Computed values

BeNaSb in P6_3/mmc by DFT-HSE06 => calculated minimum direct energy gap 2.13 eV
Mg2O3Zn in Immm by DFT-HSE06 => calculated minimum direct energy gap 5.40 eV
SiSe (silicon monoselenide) in Pnma by DFT-HSE06 => calculated minimum direct energy gap 0.74 eV
rock-salt CaO in Fm-3m by DFT-HSE06 => calculated minimum direct energy gap 5.73 eV [expt.: smallest direct gap = 6.88 eV (NaCl structure, 2 K, at X)]
InO2Rb in R-3m by DFT-r2SCAN => calculated minimum direct energy gap 2.94 eV
ZnO in F-43m by DFT-HSE06 => calculated minimum direct energy gap 2.41 eV [expt.: band gap = 3.27 eV (zinc blende)]
stannite-type CuGaS4Zn2 by DFT-HSE06 => calculated minimum direct energy gap 2.63 eV, calculated band gap with SOC 2.63 eV
CdO5Se2 in C2/c by DFT-HSE06 => calculated minimum direct energy gap 4.71 eV, calculated band gap with SOC 4.59 eV
ordered In0.25Al0.75Sb in P-43m by DFT-HSE06 => calculated minimum direct energy gap 1.51 eV, calculated band gap with SOC 1.27 eV
pyrochlore yttrium hafnate by DFT-HSE06 => calculated minimum direct energy gap 4.80 eV, calculated band gap with SOC 4.72 eV
TlIn2GaTe4 in I222 by DFT-HSE06 => calculated minimum direct energy gap 0.71 eV, calculated band gap with SOC 0.58 eV
CdGeIn2N4 in Pmn2_1 by DFT-HSE06 => calculated minimum direct energy gap 1.40 eV, calculated band gap with SOC 1.40 eV